DFT results

| Formula | Functional | Remark | Result |
|---|---|---|---|
| SiH2 on Si-terminated CoSi2(111) | rev-vdW-DF2 | - | shortest Si–Co bond length between adsorbate and surface 2.29 angstrom; shortest bond between an Si atom of the adsorbate and an Si atom of the surface 2.37 angstrom; internal Si-H bond length of the adsorbate 1.50 angstrom |
| cyclo-CH(SiH3)CHCHCHCH adsorbed on the Co/Si-terminated CoSi(100) surface | rev-vdW-DF2 | some starts fell apart, so it may be short-lived | shortest Si–Co bond length between adsorbate and surface 2.29 angstrom; shortest bond between an Si atom of the adsorbate and an Si atom of the surface 2.90 angstrom; shortest H–Co bond length between adsorbate and surface 1.51 angstrom; shortest C–Co bond length between adsorbate and surface 2.06 angstrom; d_max(Si-H) within the adsorbate 1.85 angstrom; internal Si-C bond length of the adsorbate 1.94 angstrom |